First-principles data

## tetragonal In4SbSe3 (I4/mmm), Sb_Se^{×} (site 2 of 2), pure-element reservoirs, 32-atom supercell
PBEsol results
energy of formation: 0.87 eV

## tetragonal MgNbGa2 (P4/mmm), Zn_Mg, 1 in every 8 substituted
PET-OMat-S (machine-learned potential) results
energy of substitution: -0.07 eV

## InAlAsSb (P3m1)
HSE06 results
calculated band gap: 0.36 eV

## cubic manganese dioxide (MnO2) (Fd-3m), (001) surface, slab thickness = 6.0 Å
r2SCAN+rVV10 results
remark: not the ground state
E_surf: 1.43 J m-2

## Ca3PtGa3Sn2 (P31m), neutral Sn-on-Ga antisite, 27-atom cell
PBEsol results
mean density of states in a window of roughly ±0.4 eV centred on EF: 0.300 states/eV per atom

## monoclinic Ga6PAs4Sb (Pm), Sb_As^{×} (site 4 of 4), 24-atom simulation cell
r2SCAN results
avg. 1NN radial relaxation around the defect (+ outward, − inward): 0.112 Å
largest displacement of a host atom: 0.141 Å

## orthorhombic Ti4N3 (Cmmm), Ti_i^{×}, 28-atom simulation cell
rev-vdW-DF2 results
mean density of states in a window of roughly ±0.4 eV centred on EF: 0.502 states/eV per atom

## cubic PdIn2 (111) surface (Fm-3m), slab thickness = 14.7 Å
r2SCAN results
mean density of states in a window of roughly ±0.2 eV centred on EF: 0.373 states/eV per atom

## YScN2 (R-3m), neutral Y vacancy, 28-atom cell, from the pure elements
r2SCAN+rVV10 results
energy of formation: 9.23 eV

## monoclinic Y2AlCo2Ir (C2/m)
r2SCAN results
reflectance R at λ = 589 nm: 55.80 %
n at 589 nm: 3.059
extinction coefficient at 589 nm: 3.348
n at 193 nm: 1.308
extinction coefficient at 193 nm: 1.716

## orthorhombic In6P5As (Pmm2), Zn_In (site 4 of 4), 1 in every 12 substituted
AM05 results
remark: doubtful: it includes the strain energy of another functional's geometry
energy of substitution: 0.86 eV

## hexagonal SrTa4O11 (P6322), Cu_Ta (site 1 of 2), 1 in every 8 substituted
LDA results
remark: doubtful: it includes the strain energy of another functional's geometry
energy of substitution: 12.54 eV

## FeCo6Ge (P-6m2), Ni substituting for Co (site 1 of 2), 1 in 18
r2SCAN results
remark: doubtful: the cells may differ in a second way, such as a distortion that only some of them made, so their differences needn't come from the stated change
energy of substitution: -0.30 eV

## cubic CsBaIrH6 (F-43m), Ba_i^{×}, pure-element reservoirs, 72-atom supercell
LDA results
remark: doubtful: it includes the strain energy of another functional's geometry
energy of formation: 1.47 eV

## NbMo, (110) surface slab, approx. thickness 9 Å, Ti instead of the outermost Nb
HSE06 results
WF: 4.37 eV

## Sr2ScZrO6 (P21/c), neutral Zr vacancy, 40-atom cell, from the pure elements
r2SCAN results
energy of formation: 18.65 eV

## rhombohedral Bi2AsS (R-3m)
PET-OMat-S (machine-learned potential) results
C44: 29.38 GPa
Poisson's ratio (Voigt–Reuss–Hill average): 0.381
polycrystalline longitudinal sound velocity: 3.107 km s⁻¹
shear sound speed (polycrystalline): 1.363 km s⁻¹
Debye temperature derived from elastic moduli: 153.0 K

## CaGd2O4 (Fd-3m), neutral Gd vacancy, 28-atom cell, from the pure elements
r2SCAN results
energy of formation: 12.84 eV

## M'-yttrium tantalate, Nb_Y, 1 in every 4 substituted
PBEsol results
net magnetic moment of the simulation cell (spin only): 2 μB
maximum site-projected spin moment: 0.983 μB

## Mo2SSe2Te, Cl substituting for S in a sheet, 1 in 6
PBEsol results
remark: doubtful: the cell isn't fully relaxed
energy of substitution: 1.29 eV

## monoclinic Ga5AlAs3Sb3 (Cm), Se_As (site 3 of 3), 1 in every 9 substituted
SevenNet-0 (machine-learned potential) results
energy of substitution: -0.38 eV

## monoclinic KHClI (Pm), v_H^{×}, 32-atom simulation cell
HSE06 results
avg. 1NN radial relaxation around the defect (+ outward, − inward): -0.461 Å
largest displacement of a host atom: 0.540 Å

## moissanite-6H (silicon carbide), S_C (site 1 of 3), 1 in every 24 substituted
PBEsol results
calculated E_gap (HOMO-LUMO): 0.000 eV

## zircon-type holmium phosphate
HSE06 results
net spin moment: 0.67 Bohr magnetons per atom

## Mg3NiO4 (Pm-3m), Fe substituting for Ni, 1 in 8
r2SCAN results
maximum site-projected spin moment: 3.479 μB

## Fe2NiTe2 (Ibam)
PBEsol+DMFT results
maximum long-time d-shell magnetic moment in the paramagnetic phase: 2.387 μB
largest instantaneous d-shell moment m_inst: 2.654 μB

## monoclinic Zr2TiMoSe8 (C2/m), freestanding sheet, layer number N = 1
r2SCAN results
remark: doubtful: it includes the strain energy of another functional's geometry
formation energy from the elements: -1.14 eV per atom

## delta-AuSn (P63/mmc), Ni substituting for Au, 1 in 16
PBEsol results
energy of substitution: -0.01 eV

## Mn3Sn (P63/mmc)
LDA results
net spin moment: 1.09 Bohr magnetons per atom

## monoclinic HfMoO5 (C2/c)
r2SCAN results
remark: doubtful
hole effective mass mh* harmonically averaged over directions: 0.631 m_0

## orthorhombic MnFe2Co3 (010) surface (Cmmm), slab thickness = 4.0 Å
MEAM (force field) results
E_surf: 2.11 J m-2

## Sc3SiC (Pm-3m), neutral O interstitial, 40-atom cell, from the pure elements
r2SCAN+D3(BJ) results
energy of formation: -4.47 eV